{"compound": "Sr2Cu2Ga", "space_group": "Immm", "method": "r²SCAN", "plasma frequency [eV]": 3.98, "rms Fermi velocity ⟨v_F²⟩^(1/2) [×10⁵ m/s]": 5.10, "interconnect figure of merit ρλ [×10⁻¹⁶ Ω m²]": 17.4, "smallest principal plasma frequency [eV]": 2.15, "ωp,max [eV]": 5.17, "product of bulk resistivity and mean free path (ρ0λ) along the optimal axis [×10⁻¹⁶ Ω m²]": 11.0}
{"compound": "La5In3S", "space_group": "P-1", "method": "r²SCAN", "plasma frequency [eV]": 1.47, "rms Fermi velocity ⟨v_F²⟩^(1/2) [×10⁵ m/s]": 1.77, "interconnect figure of merit ρλ [×10⁻¹⁶ Ω m²]": 43.5, "smallest principal plasma frequency [eV]": 1.39, "ωp,max [eV]": 1.58, "product of bulk resistivity and mean free path (ρ0λ) along the optimal axis [×10⁻¹⁶ Ω m²]": 38.4}
{"compound": "Nb6Mo5Si", "space_group": "Immm", "method": "r²SCAN", "plasma frequency [eV]": 4.18, "rms Fermi velocity ⟨v_F²⟩^(1/2) [×10⁵ m/s]": 4.40, "interconnect figure of merit ρλ [×10⁻¹⁶ Ω m²]": 13.4, "smallest principal plasma frequency [eV]": 3.81, "ωp,max [eV]": 4.63, "product of bulk resistivity and mean free path (ρ0λ) along the optimal axis [×10⁻¹⁶ Ω m²]": 10.8}
{"compound": "CaLa3Au2", "space_group": "Pmc21", "method": "r²SCAN", "plasma frequency [eV]": 2.25, "rms Fermi velocity ⟨v_F²⟩^(1/2) [×10⁵ m/s]": 2.32, "interconnect figure of merit ρλ [×10⁻¹⁶ Ω m²]": 24.5, "smallest principal plasma frequency [eV]": 1.99, "ωp,max [eV]": 2.47, "product of bulk resistivity and mean free path (ρ0λ) along the optimal axis [×10⁻¹⁶ Ω m²]": 20.5}
{"compound": "Sc4CO3", "space_group": "Pm-3m", "method": "r²SCAN", "plasma frequency [eV]": 5.03, "rms Fermi velocity ⟨v_F²⟩^(1/2) [×10⁵ m/s]": 6.13, "interconnect figure of merit ρλ [×10⁻¹⁶ Ω m²]": 12.3}
{"compound": "CaPt2Si4", "space_group": "Pnma", "method": "r²SCAN", "plasma frequency [eV]": 1.92, "rms Fermi velocity ⟨v_F²⟩^(1/2) [×10⁵ m/s]": 4.97, "interconnect figure of merit ρλ [×10⁻¹⁶ Ω m²]": 69.3, "smallest principal plasma frequency [eV]": 1.64, "ωp,max [eV]": 2.13, "product of bulk resistivity and mean free path (ρ0λ) along the optimal axis [×10⁻¹⁶ Ω m²]": 59.9}
{"compound": "CaAuSi2", "space_group": "P21/m", "method": "r²SCAN", "plasma frequency [eV]": 3.57, "rms Fermi velocity ⟨v_F²⟩^(1/2) [×10⁵ m/s]": 6.67, "interconnect figure of merit ρλ [×10⁻¹⁶ Ω m²]": 29.0, "smallest principal plasma frequency [eV]": 2.06, "ωp,max [eV]": 5.00, "product of bulk resistivity and mean free path (ρ0λ) along the optimal axis [×10⁻¹⁶ Ω m²]": 15.8}
{"compound": "NiPtZn", "space_group": "Amm2", "method": "r²SCAN", "plasma frequency [eV]": 4.20, "rms Fermi velocity ⟨v_F²⟩^(1/2) [×10⁵ m/s]": 4.20, "interconnect figure of merit ρλ [×10⁻¹⁶ Ω m²]": 13.2, "smallest principal plasma frequency [eV]": 3.86, "ωp,max [eV]": 4.64, "product of bulk resistivity and mean free path (ρ0λ) along the optimal axis [×10⁻¹⁶ Ω m²]": 11.5}
{"compound": "CuIn3Sn", "space_group": "C2/m", "method": "r²SCAN", "plasma frequency [eV]": 6.66, "rms Fermi velocity ⟨v_F²⟩^(1/2) [×10⁵ m/s]": 10.3, "interconnect figure of merit ρλ [×10⁻¹⁶ Ω m²]": 12.0, "smallest principal plasma frequency [eV]": 6.17, "ωp,max [eV]": 6.99, "product of bulk resistivity and mean free path (ρ0λ) along the optimal axis [×10⁻¹⁶ Ω m²]": 10.8}
{"compound": "MgNi5P", "space_group": "P4/mmm", "method": "r²SCAN", "plasma frequency [eV]": 3.36, "rms Fermi velocity ⟨v_F²⟩^(1/2) [×10⁵ m/s]": 2.86, "interconnect figure of merit ρλ [×10⁻¹⁶ Ω m²]": 15.4, "smallest principal plasma frequency [eV]": 3.30, "ωp,max [eV]": 3.46, "product of bulk resistivity and mean free path (ρ0λ) along the optimal axis [×10⁻¹⁶ Ω m²]": 14.2}
{"compound": "Ti4Ni15Cu", "space_group": "P4/mmm", "method": "r²SCAN", "plasma frequency [eV]": 2.57, "rms Fermi velocity ⟨v_F²⟩^(1/2) [×10⁵ m/s]": 2.96, "interconnect figure of merit ρλ [×10⁻¹⁶ Ω m²]": 26.1, "smallest principal plasma frequency [eV]": 1.88, "ωp,max [eV]": 2.86, "product of bulk resistivity and mean free path (ρ0λ) along the optimal axis [×10⁻¹⁶ Ω m²]": 19.8}
{"compound": "Sc4GeC2", "space_group": "Cmcm", "method": "r²SCAN", "plasma frequency [eV]": 2.64, "rms Fermi velocity ⟨v_F²⟩^(1/2) [×10⁵ m/s]": 4.27, "interconnect figure of merit ρλ [×10⁻¹⁶ Ω m²]": 37.1, "smallest principal plasma frequency [eV]": 1.46, "ωp,max [eV]": 3.93, "product of bulk resistivity and mean free path (ρ0λ) along the optimal axis [×10⁻¹⁶ Ω m²]": 19.7}
{"compound": "Sc3HfP4", "space_group": "Cmmm", "method": "r²SCAN", "plasma frequency [eV]": 4.37, "rms Fermi velocity ⟨v_F²⟩^(1/2) [×10⁵ m/s]": 8.18, "interconnect figure of merit ρλ [×10⁻¹⁶ Ω m²]": 21.2, "smallest principal plasma frequency [eV]": 4.33, "ωp,max [eV]": 4.44, "product of bulk resistivity and mean free path (ρ0λ) along the optimal axis [×10⁻¹⁶ Ω m²]": 20.7}
{"compound": "Zr2Pt4AlSi3", "space_group": "P-4m2", "method": "r²SCAN", "plasma frequency [eV]": 2.59, "rms Fermi velocity ⟨v_F²⟩^(1/2) [×10⁵ m/s]": 3.96, "interconnect figure of merit ρλ [×10⁻¹⁶ Ω m²]": 33.4, "smallest principal plasma frequency [eV]": 2.56, "ωp,max [eV]": 2.61, "product of bulk resistivity and mean free path (ρ0λ) along the optimal axis [×10⁻¹⁶ Ω m²]": 30.7}
{"compound": "BaSrPd3P3", "space_group": "Immm", "method": "r²SCAN", "plasma frequency [eV]": 3.06, "rms Fermi velocity ⟨v_F²⟩^(1/2) [×10⁵ m/s]": 4.98, "interconnect figure of merit ρλ [×10⁻¹⁶ Ω m²]": 28.1, "smallest principal plasma frequency [eV]": 1.78, "ωp,max [eV]": 3.77, "product of bulk resistivity and mean free path (ρ0λ) along the optimal axis [×10⁻¹⁶ Ω m²]": 19.9}
{"compound": "Y3Pt2AuIn3", "space_group": "P-62m", "method": "r²SCAN", "plasma frequency [eV]": 3.90, "rms Fermi velocity ⟨v_F²⟩^(1/2) [×10⁵ m/s]": 5.37, "interconnect figure of merit ρλ [×10⁻¹⁶ Ω m²]": 19.4, "smallest principal plasma frequency [eV]": 2.87, "ωp,max [eV]": 5.41, "product of bulk resistivity and mean free path (ρ0λ) along the optimal axis [×10⁻¹⁶ Ω m²]": 11.0}